## Ca3LaAl8 [No. 160], V(Al)^{0} center (site 2 of 4), 48-atom cell, from the pure elements
HSE06 results
remark: doubtful: it includes the strain energy of another functional's geometry
energy of formation: 1.44 eV

## CaSb [P-62m], neutral Ca interstitial, 36-atom cell, Sb-rich
PBEsol results
remark: doubtful: the cell's symmetry or starting geometry may have kept it from a lower structure
energy of formation: 0.78 eV

## PtAg7 [No. 225], V(Ag)^{0} center (next to 10 Ag and 2 Pt), 32-atom cell, Pt-rich
MACE-MPA-0 (machine-learned potential) results
energy of formation: 0.86 eV

## Ti5Al2N3 [No. 166], V(Ti)^{0} center (site 1 of 3), 40-atom cell, from the pure elements
SevenNet-0 (machine-learned potential) results
energy of formation: 3.99 eV

## CdHg2S3 [No. 5], Cu(i)^{0} center, 24-atom cell, from the pure elements
PET-OMat-S (machine-learned potential) results
remark: doubtful: it includes the strain energy of another functional's geometry
energy of formation: 1.18 eV

## Co2AlGe [No. 123], Al(Co)^{0} center, 32-atom cell, from the pure elements
PBEsol results
energy of formation: 2.02 eV

## In2Al [No. 70], V(In)^{0} center (13-fold site), 36-atom cell, In-rich
PBEsol results
energy of formation: 0.62 eV

## V2MoFe [No. 123], Vac(V)^{0} center, 32-atom cell, from the pure elements
r2SCAN results
energy of formation: 3.50 eV

## YMn2Al5 [No. 139], Y(Al)^{0} center (12-fold site), 32-atom cell, from the pure elements
r2SCAN+rVV10 results
remark: doubtful: it includes the strain energy of another functional's geometry
energy of formation: 1.27 eV

## Hg3Zn2Se5 [No. 8], Hg(Se)^{0} center (site 4 of 5), 30-atom cell, from the pure elements
MS0 results
remark: doubtful: it includes the strain energy of another functional's geometry
energy of formation: 1.55 eV

## NaY2AgSe4 [No. 10], V(Ag)^{0} center, 32-atom cell, from the pure elements
LAK results
remark: doubtful: it includes the strain energy of another functional's geometry
energy of formation: 1.05 eV

## TaNb2Si2 [P4/mbm], neutral Ta vacancy, 30-atom cell, from the pure elements
PBEsol results
energy of formation: 2.27 eV

## BSiPN4 [R3], neutral Si-on-P antisite, 49-atom cell, from the pure elements
LDA results
remark: doubtful: it includes the strain energy of another functional's geometry
energy of formation: 0.47 eV

## Au4Hf2ZrSn4 [I-42m], neutral Sn vacancy (site 2 of 2), 33-atom cell, from the pure elements
HSE06 results
remark: doubtful: it includes the strain energy of another functional's geometry
energy of formation: 3.58 eV

## Ti5Ru2C3 [R-3m], neutral Ru vacancy, 40-atom cell, from the pure elements
PBEsol results
energy of formation: 1.86 eV

## Ca2CuGa3Al4 [P-4m2], neutral Ga-on-Al antisite (site 1 of 3), 30-atom cell, from the pure elements
r2SCAN results
energy of formation: 0.05 eV